Calculated properties

Calculations on the (1 1 0) TaZr3Si2 surface (space group Fmm2) (thickness t = 6.8 Å) with rMS-RPBEl yield a work function Φ of 3.19 eV.